First-principles data

According to AM05, calcite-type TiBO$_3$ has a net magnetic moment μ of 0.2 μ_B/atom.
According to PET-OMat-S (machine-learned potential), CuPt-ordered InGaP2 [R3m] has a volume of 24 Å3/atom.
According to GGA-PBE, Li$_4$CaZnSn$_2$ [#166] (on the lattice of Li4CaCdSn2) has a mean density of states in a window of roughly ±0.2 eV centred on E$_F$ of 0.322 states/eV per atom.
At the GGA-PBE level, YCr9Si4 [I4/mcm] shows a volume of 13 Å3/atom.
According to PET-OMat-S (machine-learned potential), MnFeNi$_2$ [#123] has a formation energy per atom of 0.0 eV/atom.
At the GGA-PBEsol level, Li$_2$WO$_3$ [#15] shows a mean density of states in a window of roughly ±0.4 eV centred on E$_F$ of 0.224 states/eV per atom.
At the GGA-PBEsol level, PtZn$_3$SiS$_2$ [#166] shows a theoretical band gap of 0.0 eV.
At the rigid-ion Morse (force field) level, MgCo$_3$O$_4$ [#10] (-3.6% uniaxial strain along [010]) (remark: doubtful) shows an E$_{strain}$ of 10.40 meV atom⁻¹ and a σ$_{uniaxial}$ (tensile > 0) of -9.960 GPa.